First-principles data

| Crystal | Symmetry | Method | Result |
|---|---|---|---|
| LiYb2Fe2N3 | C2/c | r²SCAN | cell volume per atom 12.8 Å³/atom |
| C6H10Cl2N2 | #2 | r2SCAN+rVV10 shifted to the HSE06 gap | real part of the refractive index at 589 nm with the electric field 28° off the a axis 1.63; index of refraction at 589 nm for light polarized almost perpendicular to the ac-plane 1.84; refractive index at 7° from [001] at a wavelength of 589 nm 1.88 |
| Cr2RuC | R3m | r²SCAN | ρλ figure of merit along the worst transport axis 21.5 ×10⁻¹⁶ Ω m² |
| intermetallic SrIrPdAl2 | #129 | r²SCAN | elastic constant C11 141 GPa; elastic constant C12 68.4 GPa; elastic constant C13 96.8 GPa; elastic constant C33 140 GPa; elastic constant C44 38.0 GPa; elastic constant C66 13.8 GPa |
| CeZrTaN3 (cerium zirconium tantalum nitride) | #11 | r²SCAN | plasma frequency ωp 1.73 eV; r.m.s. Fermi speed 2.17 ×10⁵ m/s; electrical resistivity times electron MFP 37.6 ×10⁻¹⁶ Ω m²; minimum unscreened plasma frequency 1.56 eV; plasma frequency along the direction where it is highest 1.83 eV; ρ0λ along the best axis 34.7 ×10⁻¹⁶ Ω m² |
| TaMnSi2 (tantalum manganese silicide) | #71 | r²SCAN | elastic constant C11 398 GPa; elastic constant C12 124 GPa; elastic constant C13 70.2 GPa; elastic constant C22 396 GPa; elastic constant C23 113 GPa; elastic constant C33 362 GPa |
| Ti2V2Al | I4/mmm | r²SCAN | wavelength of the dip in reflectivity 430 nm; R at the reflectance dip 50 % |
| intermetallic LaNi4Ga | #65 | r²SCAN | La 5d orbital occupancy per atom 2.5; EF-referenced center of mass of the occupied La 5d partial DOS -2.85 eV; La 4f orbital occupancy per atom 0.2; EF-referenced center of mass of the occupied La 4f partial DOS -1.84 eV; Ni 3d orbital occupancy per atom 8.9; EF-referenced center of mass of the occupied Ni 3d partial DOS -1.80 eV |